First-principles data

With r2SCAN, we obtain for hexagonal FeGaIr (P-62m) a K0 of 191 GPa.

Calculations on bismuth on the germanium site in orthorhombic Cu2GeS2Te2Zn (Fmm2) (1 in 4) with SevenNet-0 (machine-learned potential) yield an energy of substitution of 0.17 eV.

With HSE06, we obtain for tetragonal Al3CePd(100) (8.5 Å film) a DOS near EF (about ±0.2 eV) of 0.806 states/eV per atom.

Calculations on tetragonal Al4GePt (P4/mmm) with r2SCAN+SOC (remark: doubtful: it includes the strain energy of another functional's geometry) yield a formation energy from the elements of -0.51 eV per atom.

With optPBE-vdW, we obtain for chlorine on the oxygen site in tetragonal gadolinium vanadate (I41/a) (1 in 16) a net spin magnetisation per cell of 29 μB and a maximum local spin moment of 6.778 μB.

With HSE06, we obtain for rock-salt strontium polonide(001) (6.8 Å film) a VBM depth below vacuum of 4.99 eV.

Calculations on monoclinic NbPd5 (C2/m) with r2SCAN yield a cell parameter a of 4.827 Å, a unit-cell edge length b of 8.362 Å, a lattice parameter c of 4.783 Å and a ∠(a, c) of the conventional cell of 109.4 degrees.

With HSEsol, we obtain for tetragonal CdNaPS4 (I-4) a calculated smallest direct gap of 4.338 eV.

Calculations on rhombohedral ordered In0.25Al0.75P0.5Sb0.5(11-20) (R3m) (4.2 Å film) with N12-SX yield a calculated smallest direct gap of 2.469 eV.

Calculations on monoclinic Co2Sc5 (C2/c) with r2SCAN+rVV10 yield a DOS near EF (about ±0.4 eV) of 1.060 states/eV per atom.

With r2SCAN, we obtain for hexagonal Rh3Ru(0001) (P63/mmc) (8.6 Å film) an E_vac − EF of 5.20 eV.

Calculations on monoclinic CdHg4S6Zn (Cm) with PBEsol yield a volume per atom of 24.1 Å³/atom.

Calculations on monoclinic ordered Cd0.25Hg0.25Zn0.5Te0.25Se0.75 (Pm) with HSE06 (remark: doubtful: it includes the strain energy of another functional's geometry) yield an excess enthalpy over a mechanical mixture of Pm CdHgZn2Te4 and Pm CdHgZn2Se4 of 22.64 meV per atom.

With PBEsol, we obtain for a neutral hafnium-on-zinc antisite defect (site 1 of 4) in trigonal ordered Hf0.25Ti0.75Zn2 (P3m1) (36-atom cell, from the pure elements) an energy of formation of 1.23 eV.

Calculations on tungsten on the manganese site in orthorhombic Al6Mn (Cmcm) (1 in 4) with optPBE-vdW yield an energy of substitution of 0.94 eV.

Calculations on a two-dimensional crystal of monoclinic S8Ta5 (C2/m) (2 layers) with LDA (remark: doubtful) yield a DOS near EF (about ±0.2 eV) of 0.314 states/eV per atom.

With MEAM (force field), we obtain for tetragonal FePd4 (I4/m) a K0 of 177 GPa.

With HSE06, we obtain for a neutral N vacancy (site 1 of 5) in Ti2W4CN5 (P3m1) (48-atom cell) a DOS near EF (about ±0.4 eV) of 0.275 states/eV per atom.

With vdW-DF-cx, we obtain for trigonal Au3CuNi2Sn6(11-20) (P-31m) (7.2 Å film) a DOS near EF (about ±0.2 eV) of 0.554 states/eV per atom.

Calculations on a (110) thin film of Co4Ni (about 8 Å thick ({210} on the underlying cubic axes)) with PBEsol yield a DOS near EF (about ±0.2 eV) of 1.149 states/eV per atom, a near-EF spin polarization of -68.39 % and a maximum local spin moment of 1.913 μB.

Calculations on lithium on the zinc site in rhombohedral Ca2Rh3Zn (R-3m) (1 in 4) with vdW-DF3-opt2 (remark: doubtful: it includes the strain energy of another functional's geometry) yield an energy of substitution of 0.87 eV.

Calculations on orthorhombic trinickel phosphide(001) (Cmcm) (16.4 Å film) with r2SCAN+rVV10 yield a DOS near EF (about ±0.2 eV) of 0.524 states/eV per atom.

Calculations on a neutral zinc-on-platinum antisite defect in hexagonal BaPtZn (P63/mmc) (36-atom cell, from the pure elements) with BEEF-vdW (remark: doubtful: it includes the strain energy of another functional's geometry) yield an energy of formation of 1.63 eV.

With HSE06, we obtain for a (100) thin film of PS2Sc4Si (about 10 Å thick, with Lu for the outermost Sc) a calculated band gap of 0.00 eV.

With HSE06+D3, we obtain for a two-dimensional crystal of rhombohedral At2FLa (R3m) (4 layers) a cleavage energy Ecl of 0.17 J m-2.

Calculations on monoclinic palladium selenite (P21/m) with r2SCAN+rVV10 yield a K0 of 31 GPa.

With TASK, we obtain for the (11-20) surface of LiSrP (P-6m2) (10.6 Å film) a VBM depth below vacuum of 2.70 eV.

Calculations on monoclinic Ge2NiSr2(010) (C2/m) (4.3 Å film) with HSE06 yield an E_vac − EF of 2.56 eV.

With PBEsol, we obtain for rhombohedral BGa4P4Sb(11-20) (R3m) (3.8 Å film) an electron affinity (EA) of 4.03 eV.

With r2SCAN, we obtain for monoclinic Al2O6PbTi(001) (C2/c) (11.1 Å film) a surface formation energy of 1.03 J m-2.

With HSE06, we obtain for trigonal Br6CsMnSc(11-20) (P312) (3.4 Å film) an electron affinity (EA) of 2.85 eV.

With HSE03, we obtain for orthorhombic Ag3PTe4(100) (Pmn21) (4.3 Å film) a calculated band gap of 1.02 eV.